Simulation summary

At the r2SCAN+D4 level, ordered GaSe0.5S0.5 (R3m) (ε_biax = +1% in the (0001) plane) shows a hole effective mass (harmonic mean over directions) of 0.403 m_e, an energy relative to the unstrained structure of 1.390 meV/atom and an average in-plane stress (tensile positive) of 1.309 GPa.